{"compound": "rhombohedral V5W2", "space_group": "R-3m, No. 166", "method": "rev-vdW-DF2", "average DOS within approximately ±0.2 eV of the Fermi level [states/eV per atom]": 1.283}
{"compound": "hexagonal CoPu2", "space_group": "P-62m, No. 189", "system": "ε_biax = +2.4% in the (0001) plane", "method": "DFT (r2SCAN)", "remark": "doubtful: it relaxed to a cell whose proportions differ from the given one's by over 8%", "average DOS within approximately ±0.2 eV of the Fermi level [states/eV per atom]": 2.260, "spin polarization around the Fermi energy [%]": 65.69, "largest single-site spin moment (m_max) [μB]": 5.003, "strain energy E_s [meV per atom]": 2.587, "average of the two in-plane principal stresses (tension taken as positive) [GPa]": 0.687}
{"compound": "monoclinic Co2Ni3Pd3", "space_group": "P2/m, No. 10", "system": "ε_[010] = -1%, uniaxial", "method": "DFT (r2SCAN)", "average DOS within approximately ±0.2 eV of the Fermi level [states/eV per atom]": 0.961, "spin polarization around the Fermi energy [%]": -73.25, "largest single-site spin moment (m_max) [μB]": 2.035}
{"compound": "orthorhombic Mo4NiPt2Rh", "space_group": "Amm2, No. 38", "method": "DFT (LDA)", "average DOS within approximately ±0.2 eV of the Fermi level [states/eV per atom]": 1.030}
{"compound": "hexagonal SZr2", "space_group": "P63/mmc, No. 194", "system": "at 10 gigapascals", "method": "OFR2", "average DOS within approximately ±0.2 eV of the Fermi level [states/eV per atom]": 0.422}
{"compound": "orthorhombic RuSb", "space_group": "Pnma, No. 62", "method": "DFT-PBEsol", "average DOS within approximately ±0.2 eV of the Fermi level [states/eV per atom]": 0.981}
{"compound": "tetragonal CdHg2MgTe4", "space_group": "P4mm, No. 99", "method": "hybrid DFT (HSE06)", "average DOS within approximately ±0.2 eV of the Fermi level [states/eV per atom]": 0.377}
{"compound": "W2Pt4Ni3", "space_group": "C2/m", "system": "+2.4% uniaxial strain along [100], other dimensions held", "method": "optB86b-vdW", "average DOS within approximately ±0.2 eV of the Fermi level [states/eV per atom]": 0.490}
{"compound": "Ta4Ga3Al", "space_group": "Pmm2", "system": "+1% uniaxial strain along [001]", "method": "DFT-PBEsol", "average DOS within approximately ±0.2 eV of the Fermi level [states/eV per atom]": 0.240, "strain energy E_s [meV per atom]": 1.131, "stress along the uniaxial loading direction (positive for tension) [GPa]": 2.167}
{"compound": "C15 Co2Ti", "space_group": "Fd-3m, No. 227", "method": "DFT-PBEsol", "average DOS within approximately ±0.2 eV of the Fermi level [states/eV per atom]": 1.377}
{"compound": "rhombohedral IrNiSi4", "space_group": "R-3m, No. 166", "system": "ε_[0001] = +1.6%, uniaxial", "method": "LAK", "average DOS within approximately ±0.2 eV of the Fermi level [states/eV per atom]": 0.182}
{"compound": "tetragonal BaRhRuSn2", "space_group": "P4/nmm, No. 129", "method": "SCAN", "remark": "doubtful: the k-mesh, or the interpolation on it, may be too coarse", "average DOS within approximately ±0.2 eV of the Fermi level [states/eV per atom]": 0.679}
{"compound": "NaBaCdSb", "space_group": "P4/nmm", "method": "MS-PBEl", "remark": "doubtful", "average DOS within approximately ±0.2 eV of the Fermi level [states/eV per atom]": 0.363}
{"compound": "Y5ScGa2O2", "space_group": "Amm2", "method": "DFT (LDA)", "average DOS within approximately ±0.2 eV of the Fermi level [states/eV per atom]": 0.722}
{"compound": "tetragonal Ga5LuNi", "space_group": "P4/mmm, No. 123", "method": "DFT (LDA)", "average DOS within approximately ±0.2 eV of the Fermi level [states/eV per atom]": 0.377}
{"compound": "monoclinic MoSe4Sn", "space_group": "Cm, No. 8", "method": "hybrid DFT (HSE06)", "average DOS within approximately ±0.2 eV of the Fermi level [states/eV per atom]": 0.281}
{"compound": "orthorhombic AsCu3S2Se2", "space_group": "Fmm2, No. 42", "system": "ε_biax = +2.4% in the (100) plane", "method": "hybrid DFT (HSE06)", "average DOS within approximately ±0.2 eV of the Fermi level [states/eV per atom]": 0.029}
{"compound": "cubic Al4LaMg", "space_group": "F-43m, No. 216", "method": "DFT (LDA)", "average DOS within approximately ±0.2 eV of the Fermi level [states/eV per atom]": 0.914}
{"compound": "Zr2CoGe2", "space_group": "C2/m", "system": "at 5 GPa", "method": "DFT (r2SCAN)", "average DOS within approximately ±0.2 eV of the Fermi level [states/eV per atom]": 0.562}
{"compound": "monoclinic Ge3Se4", "space_group": "C2/m, No. 12", "system": "ε_biax = +0.8% in the (010) plane", "method": "DFT (r2SCAN)", "average DOS within approximately ±0.2 eV of the Fermi level [states/eV per atom]": 0.345, "strain energy E_s [meV per atom]": 0.755, "average of the two in-plane principal stresses (tension taken as positive) [GPa]": 0.751}
{"compound": "orthorhombic AlCo3Cu3", "space_group": "Imm2, No. 44", "method": "v2-sregTM", "average DOS within approximately ±0.2 eV of the Fermi level [states/eV per atom]": 0.744, "spin polarization around the Fermi energy [%]": -53.97, "largest single-site spin moment (m_max) [μB]": 1.696}
{"compound": "rhombohedral Ag3Cu3In2", "space_group": "R-3m, No. 166", "system": "ε_biax = +3% in the (10-10) plane", "method": "DFT-PBEsol", "remark": "doubtful: the k-mesh, or the interpolation on it, may be too coarse", "average DOS within approximately ±0.2 eV of the Fermi level [states/eV per atom]": 0.286}
{"compound": "cubic Ga3Y", "space_group": "Pm-3m, No. 221", "method": "rev-vdW-DF2", "remark": "doubtful", "average DOS within approximately ±0.2 eV of the Fermi level [states/eV per atom]": 0.422, "average Fermi velocity [10⁵ m/s]": 6.889}
{"compound": "monoclinic CoMo5", "space_group": "C2/m, No. 12", "method": "r²SCAN+rVV10", "average DOS within approximately ±0.2 eV of the Fermi level [states/eV per atom]": 0.834}